According to r2SCAN, Ti solute at the Σ7(321)[-111] STGB of fcc Rh (solute at the Rh site with the most free volume, 1 atom per 0.81 nm²) (remark: this method missed its lab check) has a solute segregation energy, referenced to a substitutional site in bulk Rh (negative values favour segregation) of -0.01 eV.